Simulation summary

r2SCAN+rVV10, Reuss's bound at 300 K run on ZnAl2GeN4 (Pmn2_1) finished: Reuss bulk modulus at 300 K by r2SCAN with dispersion forces = 195.6 GPa